Simulation summary

MnFe5RhPt(110) surface (#99) by r2SCAN meta-GGA => work function 4.70 eV
MoO3 on HfSeS by HSE06 with r2SCAN's spin-orbit shift (remark: unreliable, as it has next to no gap) => theoretical lower sheet's gap 1.41 eV, theoretical upper sheet's gap 3.04 eV